According to r2SCAN with HSE06 band edges, a Mn-for-Al substitution in luzonite-type Ga0.75Al0.25As (alloy with ordered site occupancies) (remark: this method missed its lab check) has a highest stable charge state of 0.00 e and a lowest stable charge state q of -1 e.

According to HSE06, a Re-for-Cd substitution in ordered Mg0.75Cd0.25Te in P-43m (alloy with ordered site occupancies) has a highest stable charge state of 2 e and a lowest stable charge state q of 0.00 e.

According to DD-RSH-CAM, a Ni-for-Mo substitution in 2H-molybdenum diselenide (remark: this method missed its lab check) has a highest stable charge state of 0.00 e and a lowest stable charge state q of -2 e.

At the HSE06 level, a K-for-Mg substitution in magnesium aluminate spinel in Fd-3m (remark: a charge may not be stable; a further charge may be stable; not checked against measurements) shows a highest stable charge state of 3 e.

At the r2SCAN with HSE06 band edges level, Ni on Zn's site in MgZn3Se4 in P-43m (an ordered alloy) (remark: this method missed its lab check) shows a highest stable charge state of 1 e and a lowest stable charge state q of -1 e.

At the DD-RSH-CAM level, Al on Ga's site in ZnInGaO4 in R3m (remark: the carriers may be the host's own; a charge may not be stable; a further charge may be stable) shows a highest stable charge state of 1 e.

At the HSE06 level, an interstitial Mn atom in hexagonal lanthanum oxide (remark: a lower state may be missing; a further charge may be stable; the carriers may be the host's own; a charge may not be stable; this method missed its lab check) shows a highest stable charge state of 5 e.

According to r2SCAN with HSE06 band edges, a Ba-for-Mg substitution in tetragonal magnesium fluoride (remark: a further charge may be stable) has a highest stable charge state of 1 e and a lowest stable charge state q of 0.00 e.